DFT results

Q: What does GGA-PBE give for a neutral O vacancy (4-fold site) in orthorhombic YNiO3 perovskite (40-atom supercell) (remark: doubtful)?
A: The net μ_spin per cell is 8 μ_B.

Task: estimate the GGA-PBEsol result for the (110) surface of ZnO (space group F-43m) (9.7 Å film).
Answer: surface energy 1.0 J m-2

Task: estimate the PBE+U result for CdFe2Sb2P6O24 (space group R-3, #148).
Answer: net magnetization 0.3 μB per atom

Task: estimate the r²SCAN result for the (100) surface of CaRuO3 (space group Pnma, #62) (8.3-Å-thick slab).
Answer: WF 4.3 eV

Task: estimate the LDA result for Lu2Fe3NiB4C2 (space group C222).
Answer: average distance from Fe to its 4 nearest neighbors 2.062 Å

Task: estimate the r²SCAN result for the (100) surface of PdNiSi2 (space group Pmn21) (5.1 Å film) (remark: doubtful).
Answer: near-Fermi-level density of states (DOS, window half-width ≈ 0.2 eV) 0.348 states/eV per atom

Task: estimate the HSEsol result for Sb at the Zn position (site 1 of 3) in ordered ZnSe0.8Te0.2 (space group I-4m2, #119) (x_Sb = 20%).
Answer: net μ_spin per cell 1 μ_B and largest local spin magnetic moment μ_spin 0.240 μ_B

Q: What does r²SCAN give for F at the B position (site 2 of 2) in ThCr2B6 (space group Immm, #71) (x_F = 16.7%) (remark: doubtful: differences from other cells or methods may come from unequal k-meshes, smearings or other settings)?
A: The largest local spin magnetic moment μ_spin is 1.170 μ_B.

Q: What does GGA-PBE give for Al8Sb3As3Bi2 (space group Fmm2, #42)?
A: The density is 4.499 g/cc, the mean nearest-neighbour distance is 2.584 Å, the cell parameter a is 8.608 Å, the unit cell dimension b is 8.609 Å, the c-axis length is 24.38 Å and the average distance from Sb to its 4 nearest neighbors is 2.682 Å.

Q: What does HSE06@PBE give for the (110) surface of cubic CdS (space group F-43m, #216) (16.8-Å-thick slab)?
A: The E_vac − E_VBM is 6.6 eV.
Experiment gives CdS (phase not stated) an ionisation energy of 6.7 eV (single crystal, (110) face, 1x1 surface).

Q: What does GGA-PBE give for bunsenite (NiO) (remark: not the ground state)?
A: The density is 6.884 g/cc.
As measured, NiO (Fm-3m) has a density of 6.7 g/cm³ (approximate).

Task: estimate the r²SCAN result for ordered Zr0.5Ti0.5Se2 (space group P2/m, #10) (remark: doubtful: it includes the strain energy of another functional's geometry).
Answer: formation energy -1.4 eV per atom

Q: What does PBEsol+D3(BJ) give for a film, in (010) orientation, of Zn2Al3 (roughly 14 Å in thickness, a {110} face of the cubic parent, outermost aluminum substituted with indium)?
A: The WF is 4.0 eV.

Task: estimate the r²SCAN result for Ga at the Ni position in PtNiCu6 (space group P4/mmm, #123) (1-in-4 replacement) (remark: doubtful: it includes the strain energy of another functional's geometry).
Answer: substitution energy E_sub -0.9 eV

Q: What does PBE+D3(BJ) give for As at the Se position (next to 2 Hf and 1 Sn) in HfSnSe4 (space group P2/m, #10) (1-in-16 replacement)?
A: The near-Fermi-level density of states (DOS, window half-width ≈ 0.4 eV) is 0.199 states/eV per atom.

Task: estimate the GGA-PBEsol result for Pb at the Ti position (site 2 of 4) in Ti6CN5 (space group P2/m, #10) (1-in-12 replacement) (remark: doubtful: it includes the strain energy of another functional's geometry).
Answer: substitution energy E_sub 9.3 eV

Task: estimate the PET-MAD-S 1.6 (machine-learned potential) result for LiZn5 (space group P-62m, #189).
Answer: Hill-averaged shear modulus GH 42.11 GPa, VRH-averaged elastic modulus E 104.7 GPa, maximum zone-centre phonon frequency ω_max of the modelled cell 414.3 cm^-1, Poisson's ratio (Hill) 0.243, longitudinal sound velocity vl (polycrystalline) 4.304 km s⁻¹ and polycrystalline shear wave velocity 2.508 km s⁻¹

Q: What does r²SCAN give for the (010) surface of ordered NbAs0.75P0.25 (space group Cm, #8) (6.8-Å-thick slab)?
A: The mean nearest-neighbour distance is 2.550 Å, the extent of the slab's atomic coordinates along the surface normal is 5.790 Å and the minimum nearest-neighbour distance is 2.438 Å.

Task: estimate the r²SCAN result for the (010) surface of Ge2STe (space group Cm) (4.0 Å film).
Answer: E_vac − E_VBM 5.2 eV

Task: estimate the HSE result for ScCu2InO4 (space group C2/m, #12) (with -0.75% equibiaxial strain parallel to (001) in the ordered crystal's frame).
Answer: theoretical largest Eg near the Fermi energy 2.601 eV and theoretical energy gap between occupied and unoccupied states 2.601 eV

Q: What does rSCAN give for the (11-20) surface of Ga2AlP2As (space group P3m1, #156) (3.9-Å-thick slab)?
A: The theoretical min. direct gap is 2.358 eV.

Q: What does LDA give for the (11-20) surface of Cs2O (space group R-3m) (4.3 Å film)?
A: The CBM depth below vacuum is 0.6 eV.
When Cs2O (R-3m) is measured, the electron affinity is 0.6 eV.

Task: estimate the GGA-PBEsol result for HfWO4 (space group P4/mmm, #123).
Answer: near-Fermi-level density of states (DOS, window half-width ≈ 0.4 eV) 0.613 states/eV per atom

Q: What does WC give for a sheet of Hg2AsI (space group R3m) (3 layers) (remark: doubtful)?
A: The CBM depth below vacuum is 3.8 eV.